{"formula": "Ni5Ge", "sg": "C2/m", "xc": "GGA-PBEsol", "calculated band gap [eV]": 0.00}
{"formula": "Ir3Zn(100) surface", "sg": "Imm2, No. 44", "case": "8.2-Å-thick slab", "xc": "GGA-PBEsol", "calculated band gap [eV]": 0.00}
{"formula": "Sr2AuIn3", "sg": "Cm", "case": "(010) surface, 9.7 Å film", "xc": "r²SCAN", "calculated band gap [eV]": 0.00}
{"formula": "Zr2Nb3Fe", "sg": "R-3m", "xc": "WC", "calculated band gap [eV]": 0.00}
{"formula": "FeBi2SnO6", "sg": "P21/c", "case": "(010) surface, 6.0 Å film", "xc": "r²SCAN", "calculated band gap [eV]": 0.80}
{"formula": "La2Cr2CSi2", "sg": "I4/mmm", "xc": "r²SCAN", "calculated band gap [eV]": 0.00}
{"formula": "Cd6SSe5(010) surface", "sg": "Cmmm, No. 65", "case": "16.8-Å-thick slab", "xc": "DFT-LDA", "calculated band gap [eV]": 0.00}
{"formula": "CoGaLiTa", "sg": "F-43m, No. 216", "xc": "mBEEF", "calculated band gap [eV]": 1.08}
{"formula": "CoPtW2(100) surface", "sg": "I4/mmm, No. 139", "case": "7.5-Å-thick slab", "xc": "BLYP", "calculated band gap [eV]": 0.00}
{"formula": "CuRb2S4Ta", "sg": "Fddd, No. 70", "xc": "rev-vdW-DF2", "calculated band gap [eV]": 2.34}
{"formula": "AlLa2Si(110) surface", "sg": "P2_1/m, No. 11", "case": "10.0-Å-thick slab", "xc": "r²SCAN", "calculated band gap [eV]": 0.00}
{"formula": "O4PtSn", "sg": "C2/m, No. 12", "case": "nanosheet, 1L nanosheet", "xc": "HSE06+D3", "calculated band gap [eV]": 3.79}